r2SCAN on HSE06 geometries predicts that N on O's site in α-quartz SiO2 in P3221 (charge 0, spin 1/2, about C1 symmetry, nucleus: O with 2 Si at 1.61 Å, 2.69 Å from the atom with the most spin, the higher in isotropic coupling's size of 2 such) (remark: in a test radical the isotropic part was over 25% off the all-electron value) has a Fermi contact hyperfine coupling a_iso of ¹⁷O of -4.62 MHz and an electron–nuclear dipolar coupling constant T for ¹⁷O (A∥ = A_iso + 2T) of -7.30 MHz.

DD-PBE0 on HSE06 geometries gives a defect pair of Ga-site Sn and a Ga vacancy defect in monoclinic indium gallium zinc oxide (InGaZnO4) in P2/m (Ga and Zn ordered in rows, charge -1, spin 1/2, about C1 symmetry, nucleus: O with 3 In at 2.09 to 2.11 Å, 3.17 Å from the atom with the most spin) (remark: this charge is never the stable one) a Fermi contact hyperfine coupling a_iso of ¹⁷O of -5.39 MHz, an electron–nuclear dipolar coupling constant T for ¹⁷O (A∥ = A_iso + 2T) of -4.43 MHz, a quadrupolar coupling constant χ of oxygen-17 of 3.23 MHz and an atomic spin population (Voronoi partitioning) of 0.024 electrons.

r2SCAN on HSE06 geometries predicts that a defect pair of O-site N and a H interstitial in anatase (titanium(IV) oxide) (charge +1, spin 1/2, about Cs symmetry, nucleus: O with 3 Ti at 1.93 to 1.98 Å, 3.09 Å from the atom with the most spin) (remark: this charge is never the stable one; in a test radical the isotropic part was over 25% off the all-electron value) has a Fermi contact hyperfine coupling a_iso of ¹⁷O of -2.11 MHz and an electron–nuclear dipolar coupling constant T for ¹⁷O (A∥ = A_iso + 2T) of -1.61 MHz.

r2SCAN on HSE06 geometries predicts that Sb on Zr's site in monoclinic ZrO2 in P21/c (charge 0, spin 1/2, about C1 symmetry, nucleus: O with 3 Zr at 2.15 to 2.23 Å and 1 Sb at 2.30 Å, 2.3 Å from the atom with the most spin) (remark: this charge is never the stable one; in a test radical the isotropic part was over 25% off the all-electron value) has a Fermi contact hyperfine coupling a_iso of ¹⁷O of -95.8 MHz and an electron–nuclear dipolar coupling constant T for ¹⁷O (A∥ = A_iso + 2T) of -19.1 MHz.

hybrid DFT (HSE06) predicts that Ti-site Cu in tetragonal strontium titanium trioxide (charge -2, spin 1/2, about C1 symmetry, nucleus: O with 1 Ti at 1.80 Å, 1 Cu at 2.07 Å and 4 Sr at 2.60 to 2.87 Å, 2.07 Å from the atom with the most spin) (remark: some of the distortion may be the host's own) has a Fermi contact hyperfine coupling a_iso of ¹⁷O of -21.7 MHz, an electron–nuclear dipolar coupling constant T for ¹⁷O (A∥ = A_iso + 2T) of -4.81 MHz, a quadrupolar coupling constant χ of oxygen-17 of -0.82 MHz, an EFG asymmetry parameter η of 0.30, an atomic spin population (Voronoi partitioning) of 0.023 electrons and a local s-channel spin population (PAW-sphere projection) of 0.003 electrons.

PBEsol on HSE06 geometries gives Au on Zn's site in wurtzite ZnO in P63mc (charge 0, spin 1/2, about Cs symmetry, nucleus: O with 4 Zn at 1.98 Å, 3.23 Å from the atom with the most spin) (remark: rough, as it's sensitive to the k-mesh) a Fermi contact hyperfine coupling a_iso of ¹⁷O of -12.4 MHz and an electron–nuclear dipolar coupling constant T for ¹⁷O (A∥ = A_iso + 2T) of -1.05 MHz.

PBEsol on HSE06 geometries gives Fe on Al's site in α-Al2O3 in R-3c (charge +1, spin 1, about C1 symmetry, nucleus: O with 1 Fe at 1.84 Å and 3 Al at 1.90 to 2.05 Å, 1.84 Å from the atom with the most spin) a Fermi contact hyperfine coupling a_iso of ¹⁷O of -1.55 MHz, an electron–nuclear dipolar coupling constant T for ¹⁷O (A∥ = A_iso + 2T) of 5.23 MHz, a quadrupolar coupling constant χ of oxygen-17 of -4.06 MHz and an atomic spin population (Voronoi partitioning) of 0.084 electrons.

hybrid DFT (HSE06) gives an O vacancy defect in o-hafnium(IV) oxide in Pca2_1 (charge +1, spin 1/2, on the O site with 3 Hf at a mean 2.10 Å, about C1 symmetry, nucleus: O with 4 Hf at 2.12 to 2.29 Å, 2.12 Å from the atom with the most spin) (remark: the electron may be partly the host's own) a Fermi contact hyperfine coupling a_iso of ¹⁷O of -12.1 MHz, an electron–nuclear dipolar coupling constant T for ¹⁷O (A∥ = A_iso + 2T) of -1.95 MHz, a quadrupolar coupling constant χ of oxygen-17 of -1.15 MHz, an EFG asymmetry parameter η of 0.82, an atomic spin population (Voronoi partitioning) of 0.013 electrons and a local s-channel spin population (PAW-sphere projection) of 0.001 electrons.

DD-PBE0 on HSE06 geometries predicts that interstitial O in HfZrO4 in Pc (polar orthorhombic phase, Hf and Zr in alternate (001) planes, charge -1, spin 1/2, about C1 symmetry, nucleus: O with 2 Hf at 2.06 to 2.15 Å and 1 Zr at 2.09 Å, 2.51 Å from the atom with the most spin) (remark: this charge is never the stable one) has a Fermi contact hyperfine coupling a_iso of ¹⁷O of -4.89 MHz, an electron–nuclear dipolar coupling constant T for ¹⁷O (A∥ = A_iso + 2T) of -4.66 MHz, a quadrupolar coupling constant χ of oxygen-17 of 1.84 MHz and an atomic spin population (Voronoi partitioning) of 0.025 electrons.

r2SCAN on HSE06 geometries predicts that an oxygen divacancy in hexagonal lanthanum sesquioxide in P-3m1 (charge -3, spin 3/2, on the O site with 4 La at a mean 2.39 Å and the O site with 4 La at a mean 2.39 Å, about C2h symmetry, nucleus: O with 4 La at 2.31 to 2.42 Å, 2.4 Å from the atom with the most spin, mean of 4 alike) (remark: the ground state is unsure; in a test radical the isotropic part was over 25% off the all-electron value) has a Fermi contact hyperfine coupling a_iso of ¹⁷O of -2.39 MHz and an electron–nuclear dipolar coupling constant T for ¹⁷O (A∥ = A_iso + 2T) of 1.10 MHz.

DD-PBE0 on HSE06 geometries gives an oxygen–tin divacancy in rutile tin(IV) oxide (charge -1, spin 1/2, about C1 symmetry, nucleus: O with 2 Sn at 2.07 to 2.09 Å, with the most spin) a Fermi contact hyperfine coupling a_iso of ¹⁷O of -50.6 MHz, an electron–nuclear dipolar coupling constant T for ¹⁷O (A∥ = A_iso + 2T) of -134 MHz, a quadrupolar coupling constant χ of oxygen-17 of -14.3 MHz and an atomic spin population (Voronoi partitioning) of 0.917 electrons.

DD-PBE0 on HSE06 geometries gives P on Si's site next to interstitial O in β-Si3N4 in P63/m (charge 0, spin 1/2, about Cs symmetry, nucleus: O with 1 P at 1.49 Å, part of the defect, 4.48 Å from the atom with the most spin) a Fermi contact hyperfine coupling a_iso of ¹⁷O of 0.03 MHz, an electron–nuclear dipolar coupling constant T for ¹⁷O (A∥ = A_iso + 2T) of -0.10 MHz, a quadrupolar coupling constant χ of oxygen-17 of -4.78 MHz and an atomic spin population (Voronoi partitioning) of 0.000 electrons.

hybrid DFT (HSE06) predicts that a defect pair of Ga-site Ti and a Ga vacancy defect in monoclinic gallium sesquioxide (charge 0, spin 1, on the Ga site with 4 O at a mean 1.84 Å and the Ga site with 4 O at a mean 1.84 Å, about C2h symmetry, nucleus: O with 2 Ga at 1.98 Å, with the most spin, mean of 2 alike) has a Fermi contact hyperfine coupling a_iso of ¹⁷O of -23.1 MHz, an electron–nuclear dipolar coupling constant T for ¹⁷O (A∥ = A_iso + 2T) of -67.9 MHz, a quadrupolar coupling constant χ of oxygen-17 of -14.8 MHz, an EFG asymmetry parameter η of 0.30, an atomic spin population (Voronoi partitioning) of 0.937 electrons and a local s-channel spin population (PAW-sphere projection) of 0.013 electrons.

hybrid DFT (HSE06) gives O-site C in cubic magnesium monoxide (MgO) in Fm-3m (charge +2, spin 1, about C2v symmetry, nucleus: O with 1 C at 1.39 Å and 4 Mg at 1.96 to 2.38 Å, 1.39 Å from the atom with the most spin) (remark: this charge is never the stable one) a Fermi contact hyperfine coupling a_iso of ¹⁷O of -13.9 MHz, an electron–nuclear dipolar coupling constant T for ¹⁷O (A∥ = A_iso + 2T) of 11.2 MHz, a quadrupolar coupling constant χ of oxygen-17 of -8.02 MHz, an EFG asymmetry parameter η of 0.23, an atomic spin population (Voronoi partitioning) of 0.256 electrons and a local s-channel spin population (PAW-sphere projection) of 0.004 electrons.

hybrid DFT (HSE06) predicts that an oxygen divacancy in hexagonal germanium(IV) oxide (charge +1, spin 1/2, about C1 symmetry, nucleus: O with 2 Ge at 1.73 to 1.78 Å, 1.78 Å from the atom with the most spin, the lower in isotropic coupling's size of 2 such) (remark: this charge is never the stable one) has a Fermi contact hyperfine coupling a_iso of ¹⁷O of -0.12 MHz, an electron–nuclear dipolar coupling constant T for ¹⁷O (A∥ = A_iso + 2T) of -15.1 MHz, a quadrupolar coupling constant χ of oxygen-17 of -7.23 MHz, an EFG asymmetry parameter η of 0.65, an atomic spin population (Voronoi partitioning) of 0.082 electrons and a local s-channel spin population (PAW-sphere projection) of 0.001 electrons.